When Cl substituting for S in Zn3SSe2 in Cc (1 in 6) is calculated with r²SCAN+D3(BJ), the computed largest eigenvalue gap in the neighborhood of the Fermi level is 1.972 eV and the computed HOMO-LUMO gap is 0.000 eV. We ran r²SCAN on ordered Zr0.6Ti0.4N in No. 139 and found that its DOS near E_F (about ±0.4 eV) is 0.405 states/eV per atom. When a neutral Ti-on-Nb antisite (site 2 of 5) in TiNb14Al in P4/mmm (32-atom cell, from the pure elements) is calculated with r²SCAN, the formation enthalpy is 0.12 eV. When the (100) surface plane of PtRb2Te2 in No. 71 (6.0 Å slab) is calculated with BEEF-vdW, the vacuum work function is 3.58 eV. When the (001) surface plane of orthorhombic CV2 (5.0 Å slab) is calculated with r²SCAN, the γ_surf is 3.40 J/m². When the (110) surface plane of Ru5Sc4W in No. 123 (6.6 Å slab) is calculated with HISS (remark: doubtful: it includes the strain energy of another functional's geometry), the γ_surf is 2.47 J/m². When a neutral Pt vacancy (next to 4 Sb and 2 Sn) in Pt2Sb3Sn in No. 6 (24-site supercell) is calculated with r²SCAN, the average outward relaxation of the first-neighbor shell around the defect is -0.065 Å and the greatest distance moved by any host atom is 0.149 Å. We ran r²SCAN on a Ce substitutional on Ba in BaMoO3 in No. 166 (1 out of 7) and found that its substitutional energy is 0.73 eV. We ran LDA on the (101) surface plane of body-centered tetragonal Sn in No. 139 (10.3 Å slab) (remark: doubtful: it includes the strain energy of another functional's geometry) and found that its γ_surf is 0.53 J/m². Experimentally, Sn (phase not stated) has a mean surface energy of 0.68 J/m² (at melting point). When a Sr substitutional on Ba in BaSi2 in No. 212 (1 out of 16) is calculated with HSE06 (remark: doubtful: it includes the strain energy of another functional's geometry), the substitutional energy is 0.08 eV. We ran PET-OMAD-S (machine-learned potential) on GaMg4SiSn2Sr4 in No. 6 and found that its bulk modulus K is 35 GPa. We ran HISS on Si substituting for Ga (next to 8 Ga, 2 Mg and 2 Zn) in MgZnGa6 in P4/mmm (1 in 24) and found that its DOS near E_F (about ±0.4 eV) is 0.307 states/eV per atom. When CoFe6Ni2Pd3 in No. 99 is calculated with PET-OMat-S (machine-learned potential), the formation energy is -0.03 eV atom⁻¹. When a two-dimensional (2D) nanosheet of ordered InSe0.5S0.5 in No. 31 (1-layer) is calculated with rVV10, the ionization energy is 6.26 eV. When SrMgAgAl2 in Imm2 is calculated with r²SCAN, the DOS near E_F (about ±0.2 eV) is 0.469 states/eV per atom. We ran r²SCAN on a neutral Y vacancy (next to 3 Ge and 3 Se) in ordered Y3GeSe1.5S0.5 in No. 2 (36-atom supercell, elemental reference states) (remark: doubtful) and found that its formation enthalpy is 3.76 eV.